First-principles data

Cr2Mn3Al (P4/mmm) was studied in GGA-PBEsol, where its elastic constant C33 equals 422.5 GPa, its elastic constant C44 equals 126.9 GPa, its VRH Poisson's ratio equals 0.269, its speed of sound (longitudinal, polycrystalline) equals 7.684 km/s, its transverse wave speed c_T in a polycrystalline solid equals 4.320 km/s and its elastic-constant Debye temperature T_D equals 641.8 K. cubic MnPt7 (No. 225) was studied in GGA-PBEsol (remark: not the ground state), where its volume per atom equals 14.9 Å^3/atom. 2H-Se2W ([1-100]–[11-20] shear strain: +4.5%) was studied in GFN1-xTB (tight binding), where its calculated band gap equals 1.35 eV. Experiment gives unstrained Se2W (layer-type, P63/mmc) a band gap of 1.2 eV. Within r²SCAN, hexagonal Rh3Zn (No. 194) is found to have a volume per atom of 13.7 Å^3/atom. Within HSE, cubic Nb6NiRh (No. 200) is found to have a N(E) within ~0.2 eV of E_F of 0.571 states/eV per atom, an arithmetic mean of the Voigt and Reuss shear moduli of 88.20 GPa, a modulus of elasticity (Hill average) of 232.0 GPa, an elastic constant C11 of 381.6 GPa, an elastic constant C12 of 123.0 GPa and an elastic constant C44 of 67.97 GPa. hexagonal HfTe2 (No. 186) was studied in r²SCAN, where its N(E) within ~0.2 eV of E_F equals 0.187 states/eV per atom. monoclinic Ba3LaO4 (No. 12) was studied in HSE, where its calculated band gap equals 0.00 eV. triclinic Ag2Au2Br3Cl5 (No. 1) was studied in SevenNet-0+D3(BJ) (machine-learned potential), where its volume per atom equals 25.2 Å^3/atom. Within HISS, orthorhombic C2GeSi5 (No. 25) (uniaxial [100] strain of +2.4%) is found to have a volume per atom of 14.8 Å^3/atom. Within r²SCAN, orthorhombic AgAuIn3Sn (No. 25) (under 3 GPa) is found to have a length of lattice vector a of 4.615 angstrom, a b-axis length of 4.624 angstrom, a cell length c of 6.529 angstrom, a crystallographic density D_x of 9.152 g/cc, a nearest-neighbor distance averaged over all atoms of 2.825 angstrom and a minimum first-shell distance around Ag of 2.821 angstrom. Within OFR2, tetragonal Cu2GeMgSe4 (No. 121) (remark: doubtful: the gap is so narrow that the bands may be inverted) is found to have an average electron effective mass of 0.06 m_0. Within r²SCAN+SOC, tetragonal AuCuPt2 (No. 139) is found to have a N(E) within ~0.2 eV of E_F of 0.756 states/eV per atom and a mean magnitude of the group velocity on the Fermi surface of 3.797 10⁵ m/s. monoclinic CdMg2Te3 (No. 9) was studied in r²SCAN, where its length of lattice vector a equals 7.954 angstrom, its b-axis length equals 13.77 angstrom, its cell length c equals 7.961 angstrom, its crystallographic density D_x equals 4.394 g/cc, its nearest-neighbor distance averaged over all atoms equals 2.804 angstrom and its conventional unit-cell parameter β equals 109.5 deg. LiZrRuSb (F-43m) was studied in rSCAN, where its calculated band gap equals 1.44 eV. trigonal CuLuSSe (No. 156) was studied in r²SCAN, where its E_f equals -1.47 eV per atom. monoclinic BInN4Sc2 (No. 6) was studied in SOGGA, where its E_f equals -0.88 eV per atom.